First-principles data

We ran PBEsol on Cu3AgCd2Si2S8 (C2) and found that its average volume per atom is 19 Å3/atom.
We ran BLYP on BaIrGe (No. 129) (remark: doubtful: it includes the strain energy of another functional's geometry) and found that its E_f is -0.6 eV per atom.
We ran HSE06 on Nb3Al2 (No. 127) and found that its N(E) within ~0.2 eV of EF is 0.277 states/eV per atom.
When BeZnSn2As4 (No. 121) is calculated with HLE17, the electron effective mass m* is 0.05 m_0.
We ran MACE-MPA-0 (machine-learned potential) on Hg3ZnTe4 (No. 38) and found that its configurational energy (I-42m ordering taken as zero) is 7.170 meV atom⁻¹.
When Zr2CuAs2 (No. 194) is calculated with HSE06, the E_f is -0.9 eV per atom.
When Al3PAs2 (P-3m1) is calculated with vdW-DF (remark: doubtful), the N(E) within ~0.2 eV of EF is 0.405 states/eV per atom.
We ran Stillinger-Weber (force field) on HgCd4SeTe4 (No. 8) (under 4.5 GPa) and found that its average volume per atom is 30 Å3/atom.